Simulation summary

Compound & System & Theory & Remark & ⟨d$_{NN}$⟩ around Ce [Å] & Displacement Δr of Ce relative to the host lattice site [Å] & Mean nearest-neighbour distance at the substitution site in the pristine host [Å] \\
\hline
cubic SrTiO3 (Pm-3m) with Ce on 3.7% of the Ti sites (6.2×10²⁰ cm⁻³) & periodic array of neutral dopants, at the undoped r2SCAN lattice, site symmetry m-3m & DFT (r2SCAN) & not checked against measurements; forms that distort the whole host were lower & 2.118 & 0.00 & 1.953 \\